Simulation summary

compound & space group & method & remark & hole effective mass (harmonic mean over directions) [m₀] \\
\hline
F2 H1 Na3 & Immm, No. 71 & WC & doubtful & 3.372 \\